DFT results

amorphous InZnO_x (In/Zn = 2/1), O atom (of a hydroxyl; neighbours Zn at 1.99 Å (which has 4 O), In at 2.30 Å (6 O), In at 2.46 Å (6 O); H at 0.983 Å; 0.98 Å from the defect) at interstitial H (charge +1; as a hydroxyl; nearest metals Zn at 2.4 Å, Zn at 2.6 Å, In at 2.7 Å, In at 2.9 Å and In at 2.9 Å) | DFT (r2SCAN) (remark: such values missed their lab check; a learned potential made the glass) | C_Q (e²qQ/h) of ¹⁷O: -5.25 MHz | asymmetry parameter η of the electric field gradient tensor: 0.43
non-crystalline In–Ga–Zn oxide with [In]:[Ga]:[Zn] = 1:1:4, O atom (bonded to 2 In, 1 Ga and 1 Zn; 3.96 Å from the defect) at an O vacancy holding one H (charge -1; as H on metal; the missing O was bonded to 1 In and 2 Zn; nearest metals Zn at 1.6 Å, Zn at 1.8 Å, In at 1.8 Å, In at 2.8 Å and Zn at 2.8 Å) | LAK on r2SCAN geometries (remark: such values missed their lab check; a learned potential made the glass; metals trap two of the electrons, and in HSE06 such forms are almost never as stable as charge +1) | C_Q (e²qQ/h) of ¹⁷O: -2.24 MHz